Calculated properties

formula; case; method; remark; isotropic hyperfine constant a_iso of ¹³⁹La [MHz]; lanthanum-139 axial hyperfine parameter b (with A∥ = a + 2b) [MHz]
hexagonal La₂O₃; oxygen vacancy, charge -2, spin 1, on the O site with 4 La at a mean 2.39 Å, about C3v symmetry, nucleus: La with 7 O at 2.36 to 2.78 Å, 5.43 Å from the atom with the most spin, mean of 3 alike; r2SCAN on HSE06 geometries; "hardly checked against measurements for such a metal; the orbital term is left out, and may be large; the isotropic part lacks core polarization"; -8.82; 1.13